DFT results

Pb6 S1 Se5 (space group P-62m); DFT-PBEsol; calculated VBM–CBM gap 0.0 eV